Computed values

Compound	Case	Functional	Remark	Result
amorphous In-Zn mixed oxide with a molar In-to-Zn ratio of 2:1	In atom (bonded to 5 O at 2.08 to 2.26 Å), melt-quench model no. 4, without defects	HSE06 on r2SCAN geometries	such values missed their lab check, which had only other elements; a learned potential made the glass	QCC C_Q for In-115 173 MHz
a-InGaZnO (In:Ga:Zn = 2:3:1)	In atom (bonded to 5 O; to 4 O without the defect; 2.58 Å from the defect) at an O vacancy holding two H (charge +2; as one H on metal and a hydroxyl; the missing O was bonded to 1 In and 2 Ga; nearest metals Ga at 1.9 Å, In at 1.9 Å, Ga at 3.1 Å, Ga at 3.2 Å and Ga at 3.6 Å)	HSE06 on r2SCAN geometries	such values missed their lab check, which had only other elements; a learned potential made the glass; includes a lasting rearrangement of the glass	QCC C_Q for In-115 -238 MHz
amorphous In-Ga oxide (In:Ga = 1:2)	In atom (neighbours O at 2.07, 2.08, 2.09, 2.10 and 2.59 Å; nearest metal Ga at 3.14 Å; 2.73 Å from the defect) at interstitial H (charge +1; as a hydroxyl; nearest metals Ga at 2.3 Å, Ga at 2.7 Å, In at 2.7 Å, Ga at 2.8 Å and Ga at 2.9 Å)	HSE06 on r2SCAN geometries	such values missed their lab check, which had only other elements; a learned potential made the glass; includes a lasting rearrangement of the glass; the sign means little, as η is near 1	QCC C_Q for In-115 -214 MHz; quadrupole asymmetry parameter η 0.94
amorphous In-Zn oxide (In:Zn = 5:1)	In atom (bonded to 6 O; 3.86 Å from the defect) at an O vacancy holding two H (charge +2; as one H on metal and a hydroxyl; the missing O was bonded to 3 In; nearest metals In at 2.0 Å, In at 2.3 Å, In at 2.7 Å, Zn at 2.8 Å and In at 3.5 Å)	HSE06 on r2SCAN geometries	such values missed their lab check, which had only other elements; a learned potential made the glass; the sign means little, as η is near 1	QCC C_Q for In-115 180 MHz
amorphous In-Ga-Zn oxide (In:Ga:Zn = 4:1:1)	In atom (bonded to 6 O; 2.83 Å from the defect) at interstitial H (charge -1; as a hydroxyl; nearest metals Zn at 2.4 Å, In at 2.5 Å, Zn at 2.7 Å, In at 2.8 Å and In at 3.0 Å)	HSE06 on r2SCAN geometries	such values missed their lab check, which had only other elements; a learned potential made the glass; it may ionize in a larger cell; metals trap two of the electrons, and in HSE06 such forms are almost never as stable as charge +1	QCC C_Q for In-115 204 MHz
amorphous In-Ga mixed oxide with a molar In-to-Ga ratio of 3:1	In atom (bonded to 4 O; 3.04 Å from the defect) at interstitial H (charge +1; as a hydroxyl; nearest metals In at 2.4 Å, In at 2.6 Å, Ga at 2.8 Å, In at 2.8 Å and In at 3.0 Å)	HSE06 on r2SCAN geometries	such values missed their lab check, which had only other elements; a learned potential made the glass; includes a lasting rearrangement of the glass	QCC C_Q for In-115 211 MHz
amorphous In-Ga mixed oxide with a molar In-to-Ga ratio of 2:1	In atom (bonded to 5 O; to 6 O without the defect; 2.52 Å from the defect) at an O vacancy holding two H (charge +2; as one H on metal and a hydroxyl; the missing O was bonded to 4 In; nearest metals In at 2.1 Å, In at 2.2 Å, In at 2.5 Å, In at 2.6 Å and Ga at 3.6 Å)	LAK on r2SCAN geometries	such values missed their lab check, which had only other elements; a learned potential made the glass	QCC C_Q for In-115 349 MHz
amorphous In-Zn mixed oxide with a molar In-to-Zn ratio of 1:2	In atom (bonded to 6 O; 3.39 Å from the defect) at an O vacancy (charge 0; the missing O was bonded to 2 In and 2 Zn; nearest metals In at 1.8 Å, Zn at 1.8 Å, Zn at 2.5 Å, In at 2.7 Å and Zn at 3.1 Å)	HSE06 on r2SCAN geometries	such values missed their lab check, which had only other elements; a learned potential made the glass	QCC C_Q for In-115 132 MHz
a-InGaZnO (In:Ga:Zn = 5:1:6)	In atom (bonded to 5 O; 3.96 Å from the defect) at an O vacancy (charge 0; the missing O was bonded to 1 In, 1 Ga and 2 Zn; nearest metals Ga at 1.4 Å, Zn at 1.6 Å, Zn at 1.7 Å, In at 2.7 Å and Zn at 3.3 Å)	HSE06 on r2SCAN geometries	such values missed their lab check, which had only other elements; a learned potential made the glass	QCC C_Q for In-115 -279 MHz
amorphous In-Ga-Zn oxide (In:Ga:Zn = 10:1:1)	In atom (bonded to 6 O; 3.81 Å from the defect) at interstitial H (charge +1; as a hydroxyl; nearest metals In at 2.4 Å, In at 2.6 Å, In at 2.7 Å, In at 2.8 Å and In at 3.1 Å)	r2SCAN	such values missed their lab check, which had only other elements; a learned potential made the glass; the sign means little, as η is near 1	QCC C_Q for In-115 212 MHz; quadrupole asymmetry parameter η 0.90
amorphous In-Ga mixed oxide with a molar In-to-Ga ratio of 1:5	In atom (bonded to 4 O and 1 H; to 4 O without the defect; 2.02 Å from the defect) at interstitial H (charge -1; as H on metal; nearest metals Ga at 1.6 Å, In at 2.0 Å, In at 3.3 Å, Ga at 3.4 Å and Ga at 3.5 Å)	HSE06 on r2SCAN geometries	such values missed their lab check, which had only other elements; a learned potential made the glass; usually not the lowest form at this charge	QCC C_Q for In-115 -302 MHz
In2O3 in the amorphous state	In atom (bonded to 5 O; to 6 O without the defect; 2.77 Å from the defect) at interstitial H (charge -1; as a hydroxyl; nearest metals In at 2.6 Å, In at 2.7 Å, In at 2.7 Å, In at 2.8 Å and In at 2.9 Å)	r2SCAN	such values missed their lab check, which had only other elements; a learned potential made the glass; it may ionize in a larger cell; metals trap two of the electrons, and in HSE06 such forms are almost never as stable as charge +1; includes a lasting rearrangement of the glass	QCC C_Q for In-115 -159 MHz; quadrupole asymmetry parameter η 0.88